rVV10 run on NbWMoSe6 [Cm], at 3 GPa finished: density of states within about 0.2 eV of the Fermi energy = 0.429 states/eV per atom